Simulation summary

triclinic Mg2Pb2Se3Te [No. 1], point defect Mg(Pb)⁰ (next to 5 Se and 1 Te), 32-atom simulation cell, with respect to the elemental phases
functional: PBEsol
defect formation energy: -1.25 eV

trigonal YF3 (yttrium trifluoride) [No. 165], point defect Li(i)⁰, F-rich limit, 24-atom supercell
functional: PBEsol
defect formation energy: 2.37 eV

monoclinic SnSi6Ge7 [No. 8], point defect V(Ge)⁰ (site 4 of 7), 42-atom simulation cell, with respect to the elemental phases
functional: MS1
remark: doubtful: it includes the strain energy of another functional's geometry
defect formation energy: 2.35 eV

hexagonal Sr2NiCuSb2 [No. 187], point defect V(Sb)⁰ (next to 3 Cu), 24-atom simulation cell, with respect to the elemental phases
functional: BEEF-vdW
remark: doubtful
defect formation energy: 2.75 eV